First-principles data

PET-OMat-S (machine-learned potential) run on GeSi2 (space group P3m1), -1% uniaxial strain along [0001] finished: volume = 21.2 Å³/atom